According to r2SCAN+D4, Bi2TeS2 (R3m) has an epitaxial strain on h-BN(0001) (best simple symmetry-preserving lattice match) of 4.57 %.